DFT results

cubic UAl2 in Fd-3m, +3% uniaxial strain along [001] by PBEsol -> magnetic moment per atom 0.81 Bohr magnetons per atom
Ag8In2SnPbSb4 in Cmmm by LDA -> E_f 0.21 eV atom⁻¹
InSbS3Se in P1 by r2SCAN -> atomic volume 29.7 Å³/atom
V2Pb in I4/mmm, on the lattice of V2Sn by PBEsol -> theoretical energy gap 0.00 eV
VW3NiSi7 in Pmm2 by PET-OMat-S (machine-learned potential) -> lowest zone-center optical phonon frequency (negative if imaginary) -92.23 cm^-1
Ga6N3P2As in Pmm2 by MS-PBEl -> density of states N(E) averaged over approximately EF ± 0.4 eV 0.057 states/eV per atom
Ga4AlAs3Sb2 in Imm2, at 2 GPa by r2SCAN -> mh* (harmonic average over directions) 0.132 m0
tetragonal Lu2Mn2O3Se2 in I4/mmm, on the lattice of Lu2Fe2O3Se2 by PBEsol -> density of states N(E) averaged over approximately EF ± 0.2 eV 0.249 states/eV per atom, spin polarisation in the vicinity of the Fermi level -8.23 %, maximum local spin moment 2.918 μB